{"compound": "Mg3ZnGe2O8", "space_group": "R-3m, No. 166", "system": "Si_Ge defect, 1/4 substitution", "method": "HSE06", "calculated widest gap near the Fermi level [eV]": 4.641, "calculated gap between filled and empty levels [eV]": 4.641}
{"compound": "hcp Co", "system": "Ge_Co defect, 6.25% Ge substitution", "method": "r²SCAN", "density of states within about 0.4 eV of the Fermi level [states/eV per atom]": 0.815, "spin polarisation near the Fermi level [%]": -62.76, "net spin moment of the cell [μB]": 25.06, "largest spin moment on one atom [μB]": 1.790}